Simulation summary

Ni2Al3 (P-3m1), Ru migration by the vacancy mechanism, on Ni's site, paired with a vacancy of Ni
functional: RPBE on r²SCAN geometries
remark: not checked against measurements
solute-vacancy binding energy (positive if they attract): 0.09 eV

V_O point defect at the 180° DW on (010) in o-HfO2 (Pca2_1), with the tetragonal pattern kept and the polar layers in register, at -1% biaxial strain across the polar axis, charge 0, defect at (0.25, 0.25, 0.25) of the non-polar parent's cell, 4-fold O site, one defect per 53 Å² of wall, wall moving with oxygen staying in its cation tetrahedron
functional: r²SCAN+rVV10
remark: not checked against measurements
barrier for the wall to step through the defect (easier direction): 0.164 eV
barrier for the wall to step through the defect (harder direction): 0.267 eV
highest overall climb for the wall to pass the defect (easier direction): 0.284 eV
highest overall climb for the wall to pass the defect (harder direction): 0.284 eV
barrier for the same area of wall without the defect: 0.213 eV

bixbyite yttrium oxide, Cu-on-Y substitution (Cu(Y)), charge +1, spin 1/2, on the Y site with 6 O at a mean 2.28 Å, about C1 symmetry, nucleus: Y with 6 O at 2.20 to 2.29 Å, 2.27 Å from the atom with the most spin
functional: r²SCAN on HSE06 geometries
remark: hardly checked against measurements for such a metal; the isotropic part lacks core polarization
isotropic ⁸⁹Y hyperfine coupling a: 8.50 MHz
axial ⁸⁹Y hyperfine coupling b (A∥ = a + 2b): -0.17 MHz

bare WC(0001), ending in W, ordered monolayer of the phosphonic acid C6H7O3P (R-PO(OH)2 → RPO3H* + ½ H2, R = phenyl), coverage 3.9 molecules nm⁻², 2 per surface cell
functional: rev-vdW-DF2
remark: not checked against measurements
reaction energy per molecule (from the uncoated surface and the gas, negative if favourable): -3.11 eV
reaction energy per area (from the uncoated surface and the gas, negative if favourable): -12.1 eV/nm²
work function of the uncoated surface: 5.12 eV

4H-silicon carbide (P6_3mc, no. 186), Al-on-Si substitution paired with a Cl-on-C substitution (Al(Si)–Cl(C)), 4H polytype, charge -1, spin 1/2, on the hexagonal site of C and the quasi-cubic site of Si, about C1 symmetry, nucleus: Al with 3 C at 1.92 to 1.93 Å and 1 Cl at 2.25 Å, part of the defect, 3.8 Å from the atom with the most spin
functional: PBEsol on HSE06 geometries
quadrupole coupling eQVzz/h of ²⁷Al: 24.1 MHz
net spin on the atom (in its Voronoi cell): 0.000 electrons

monoclinic (P21/c) HfO2 with Ti on 12.5% of the cation sites, clamped to the polar phase's (001) plane at -2% biaxial strain, in its own lowest orientation, one quasi-random Hf28Ti4O64 cell
functional: HSE06 on r²SCAN+rVV10 geometries
remark: not checked against measurements
highest filled level relative to the polar Pca21 film's (aligned at the anions): -0.06 eV
lowest empty level relative to the polar Pca21 film's (aligned at the anions): 0.04 eV

amorphous In-Ga-Zn oxide (In:Ga:Zn = 1:3:2), O atom (bonded to 1 In, 1 Ga and 1 Zn; 3.41 Å from the defect) at an O vacancy holding two H (charge +2; as one H on metal and a hydroxyl; the missing O was bonded to 2 Ga and 2 Zn; nearest metals Zn at 1.5 Å, Ga at 1.9 Å, Zn at 2.2 Å, Ga at 2.3 Å and Ga at 3.3 Å)
functional: HSE06 on r²SCAN geometries
remark: such values missed their lab check; a learned potential made the glass
quadrupole coupling C_Q of ¹⁷O: 6.89 MHz

clean NiAl(110) slab, W atom (bonded to 6 Cl, and to 2 Ni and 2 Al of the surface) of intact adsorbed WCl6, coverage 1.08 × 10¹⁴ cm⁻²
functional: r²SCAN on r²SCAN+rVV10 geometries
remark: partly dissociated, with a bond stretched by over 18%; may be in another magnetic state; at best metastable, as a reacted form is lower
Bader charge of W (ground state): 1.65 e
Bader charge of W (with the core hole, counting its charge): 1.26 e
local spin moment of W (ground state): 0.00 μB
local spin moment of W (with the core hole): 1.56 μB
adsorbate's gain of Bader electrons with the core hole (which overstates the charge transfer): 1.25

amorphous In-Ga-O with In:Ga = 1:2, O atom (bonded to 1 In and 2 Ga; 3.23 Å from the defect) at an O vacancy with one H 2.3 Å away (charge -1; as H on metal; the missing O was bonded to 1 In and 3 Ga; the metals nearest to the vacant site are Ga at 1.6 Å, Ga at 1.7 Å, Ga at 2.3 Å, In at 2.7 Å and Ga at 3.3 Å)
functional: r2SCAN
remark: such values missed their lab check; a learned potential made the glass; metals trap two of the electrons, and in HSE06 such forms are almost never as stable as charge +1
quadrupole coupling C_Q of ¹⁷O: 5.45 MHz
field-gradient asymmetry η: 0.41

rutile SnO2 (P42/mnm), Hg on Sn's site, net spin 1 μB at charge -1 and 0 μB at charge -2
functional: r2SCAN
remark: such values missed their lab check
emission width at 0 K (hole capture at charge -2): 0.43 eV

amorphous InGaZnO4 with 6.9 OH per nm², surface In atom (bonded to 5 O; 3.8 Å below the adsorbate-free surface's top heavy atom) beside the adsorbed product of the step O-H* + O-AlMeCl* → (O)2AlCl* + CH4 (earlier: AlMe2Cl monomer binds at O-H and loses Me as CH4), coverage 0.86 per nm²
functional: HSE06 ΔSCF on r²SCAN+rVV10 geometries
remark: its lab check passed, but had no case like this; one small patch, and a learned potential made the glass; the surface is metastable, as it has a lower form; its calibration, in a metal, may not carry over; the product may have lower forms
core-level In 3d5/2 binding energy (from the vacuum level of the adsorbate-free surface, calibrated to one measured line): 449.27 eV

gas-phase dissociation Si(allyl)(OMe)3⁺ → Si(OMe)3⁺ + allyl
functional: ωB97M-V//ωB97X-D3(BJ)
remark: not checked against measurements
dissociation energy at 0 K: 1.22 eV

adsorbed Zn monomer on clean TaN(100) (cubic, distorted), no reaction with the surface
functional: r²SCAN+rVV10
remark: this method missed its lab check; the slab's magnetism may be an artefact; a soft, vacancy-free slab, unlike the real crystal
binding energy against the free atom (positive if bound): 0.81 eV

hydroxylated anatase TiO2 (001) facet with 4.7 singly coordinated OH groups per nm², surface O atom (bonded to 2 Ti, and to Zr of the adsorbate; 1.2 Å below the adsorbate-free surface's top heavy atom; one of 2 alike) beside intact adsorbed ZrCl4, coverage 0.78 × 10¹⁴ cm⁻²
functional: r²SCAN+rVV10
remark: the real surface's full reconstruction is left out
shortest bond length O-Ti: 1.88 Å
longest bond length O-Ti: 2.06 Å
bond length O-Zr (to the adsorbate): 2.17 Å

aqueous cleavage of the Si-O bond of SiF-O at a bridgehead of the cage Si(OSiH2O)3SiH (a cluster model of SiO2) by HF2⁻, 3 additional explicit H₂O, etchant at 1 mol L⁻¹, associative reaction path
functional: ωB97M-V/SMD//B3LYP-D4
remark: this method missed its lab check
electronic energy of the reactant complex relative to the separated reactants: -30.9 kJ/mol
electronic energy of the first transition state relative to the separated reactants (Si-F forms): -23.5 kJ/mol
electronic energy of the intermediate relative to the separated reactants (adduct): -55.9 kJ/mol
electronic energy of the second transition state relative to the separated reactants (Si-O breaks and H transfer): -29.2 kJ/mol
electronic energy of the product complex relative to the separated reactants: -96.0 kJ/mol

Al(CH3CH(CH2)CH3)2* + ZrBr4* → Al(CH3CH(CH2)CH3)2Br* + ZrBr3* at the Al-terminated D0_23-type ZrAl3(110) surface
functional: r²SCAN+rVV10//rev-vdW-DF2
remark: the same calculation in rev-vdW-DF2 missed its lab check; further bonds break past the saddle
activation barrier from the separately adsorbed reactants: 0.83 eV

zirconium nitride (Fm-3m, no. 225), suspended (110)-oriented film, 1.78 nm in thickness,, number of atomic layers: 11, T: 300 K, transport axis: [1-10]
functional: RPBE on rescaled r²SCAN geometries
remark: not checked against measurements
ballistic conductance per width: 19.5 G₀/nm
ballistic conductance per cross-sectional area: 0.844 ×10¹⁵ S/m²
ratio to the bulk's ballistic conductance per area: 0.758
ratio to the bulk's conductivity (at the same constant relaxation time): 0.489
share of the ballistic conductance in the majority spin channel: 51 %

alpha-quartz SiO2 (P3221), Al on Si's site next to interstitial K, charge 0, atom: K with 8 O at 2.38 to 3.01 Å, 1 Al at 2.94 Å and 1 Si at 2.97 Å, part of the defect
functional: PBEsol ΔSCF on r²SCAN geometries
remark: such values missed their lab check, which had only other elements
core-level K 2p binding-energy shift (relative to interstitial K at charge +1): -1.05 eV

MoCl4 + Cl2 → MoCl6 (gas phase, oxidative addition)
functional: r²SCAN-D4//ωB97X-D3(BJ)
remark: the same calculation in ωB97M-V missed its lab check on transition metals' reaction enthalpies
reaction enthalpy at 298 K: -128.3 kJ/mol

reaction Ru(cod)(CO)3* → Ru(cyclo[CCH2CH2CHCHCH2CH2CH])(CO)3* + H* on Ru(0001) precovered with 7.5 O per nm², 1.59 nm² cell, cod: 1,5-cyclooctadiene
functional: optB88-vdW//rev-vdW-DF2
remark: the same calculation in rev-vdW-DF2 missed its lab check on clean surfaces' barriers; a ligand is bound by another atom than usual
activation barrier from the adsorbed reactant: 0.83 eV

initially bare α-Al2O3(1-102), after replacing 6.6 O per nm² by S, 1.22 nm² slab cell
functional: r²SCAN+rVV10
remark: a rebuilt layer, which a real surface needn't reach; from a provisional projection
mean ICOHP of the intact back bonds to O before the modification (lifted surface Al bonded to 3 S of the added atoms): -3.81 eV
mean ICOHP of the intact back bonds to O after the modification (lifted surface Al bonded to 3 S of the added atoms): -3.97 eV

ordered Hf0.5Zr0.5O2 (Pc, no. 7), F-on-O substitution paired with a La-on-Hf substitution (F(O)–La(Hf)), ordered alloy, ground-state structure in each charge state
functional: r2SCAN
remark: the supercell may bias an open shell's anisotropy; not checked against measurements
slope of the formation energy with tensile biaxial strain in the (001) plane (charge -1, Fermi level at the valence band top): -266 meV/%
slope of the formation energy with tensile strain under uniaxial stress along [100] (charge -1, Fermi level at the valence band top): -43 meV/%

the reaction Al(C2H5)2(EtCp)* → Al(C2H5)(EtCp)* + C2H5* on Al-terminated RuAl(100)
functional: RPBE//rev-vdW-DF2
remark: an adsorbate's ring lies on the surface, and has nearly left its metal
activation barrier from the adsorbed reactant: 0.44 eV

single copper atom on the (0001) face of rhenium
functional: transition-state theory on RPBE with r²SCAN+rVV10's prefactor
remark: the same calculation in r2SCAN+rVV10 missed its lab check on barriers; only a scale, as the barrier is under 3 kT
rate per path of hopping in the easiest direction (400 °C): 1.4e+11 s⁻¹

La,H-codoped polar orthorhombic HfO2 (Pca2₁) with La on 6.25% of cation sites and H on 3.12% of anion sites, no applied stress, one SQS realization with cell contents Hf30La2O62H2
functional: r²SCAN+rVV10
volume per cation site: 33.71 Å³
mean polar displacement of the anions from their fluorite sites: 0.280 Å

vacancy of In beside an adatom of H in free-standing monolayer InSe
functional: r²SCAN+rVV10
remark: a lower bound, as the guest's own compounds aren't counted; not checked against measurements
formation energy when neutral (In-rich, with H from H2 gas): 2.07 eV
formation energy when neutral (Se-rich, with H from H2 gas): 0.87 eV

amorphous In-Zn-O with In:Zn = 1:2, O atom (neighbours Zn at 1.98 Å (which has 4 O), Zn at 2.01 Å (3 O), In at 2.14 Å (6 O), In at 2.15 Å (6 O); 2.64 Å from the defect) at an O vacancy holding one H (charge -1; as H on metal; the missing O was bonded to 4 Zn; nearest metals Zn at 1.7 Å, Zn at 1.7 Å, Zn at 1.9 Å, Zn at 2.3 Å and Zn at 3.2 Å)
functional: LAK on r²SCAN geometries
remark: such values missed their lab check; a learned potential made the glass; it may ionize in a larger cell; metals trap two of the electrons, and in HSE06 such forms are almost never as stable as charge +1
quadrupole coupling C_Q of ¹⁷O: 1.79 MHz
field-gradient asymmetry η: 0.34

amorphous Ga-Zn-O with Ga:Zn = 1:2, Zn atom (neighbours O at 1.93, 1.93 and 1.99 Å; H at 1.70 Å; nearest metal Ga at 2.95 Å; 1.7 Å from the defect) at interstitial H (charge -1; as H on metal; nearest metals Zn at 1.7 Å, Ga at 1.7 Å, Ga at 2.7 Å, Zn at 2.8 Å and Zn at 3.1 Å)
functional: r²SCAN ΔSCF
remark: not checked against measurements; a learned potential made the glass; usually not the lowest form at this charge; without the cell's charged background, about 0.2 eV higher per unit of positive charge
core-level Zn 2p binding-energy shift (relative to its element's mean in the defect-free film): 0.14 eV

a single Y adatom on bare β-Si3N4(0001)
functional: HSE06+D3(BJ)//r²SCAN+rVV10
remark: the same calculation in r2SCAN+rVV10 missed its lab check on metal adatoms; the surface is metastable, as it has a lower form; one such structure, met by chance
adsorption energy from the free atom, once it has entered or rearranged the surface: -7.980 eV

amorphous SiO2 on amorphous InGaZnO4, interstitial O (charge 0; 1.7 Å into the amorphous InGaZnO4 from the interface; nearest its centre are O at 0.0 Å, O at 1.4 Å and Ga at 1.9 Å) in a stack
functional: PBEsol on HSE06 geometries
remark: atoms' shifts narrowly missed their lab check; one small model of the interface
initial-state O 1s binding-energy shift caused by the defect (one atom 1.4 Å from the defect's centre): 0.66 eV
initial-state Ga 2p binding-energy shift caused by the defect (one atom 1.9 Å from the defect's centre): -0.06 eV
initial-state Zn 2p binding-energy shift caused by the defect (one atom 2.0 Å from the defect's centre): -0.06 eV
initial-state Zn 2p binding-energy shift caused by the defect (one atom 2.7 Å from the defect's centre): -0.21 eV
initial-state O 1s binding-energy shift caused by the defect (one atom 2.8 Å from the defect's centre): -0.16 eV
initial-state Zn 2p binding-energy shift caused by the defect (one atom 2.8 Å from the defect's centre): -0.33 eV

orthorhombic Hf0.5Zr0.5O2(100) on amorphous SiO2, Zr atom (bonded to 7 O at 2.10 to 2.27 Å; 2.8 Å from the defect's centre; 4.1 Å into the orthorhombic Hf0.5Zr0.5O2 from the interface) at interstitial H (charge +1; 3.9 Å into the orthorhombic Hf0.5Zr0.5O2 from the interface) in a stack
functional: HSE06
remark: one small model of the interface; the alloy is an ordered stand-in
intrinsic-atomic-orbital (IAO) charge of Zr (ground state): 1.62 e

cubic rocksalt (B1) GaN with zinc and germanium substituting 16.7% and 16.7% of the cations, respectively, no applied stress, one SQS realization with cell contents Ga32Zn8Ge8N48
functional: r2SCAN
remark: the same calculation in r2SCAN+rVV10 missed its lab check
energy relative to the wurtzite phase: 857.7 meV per formula unit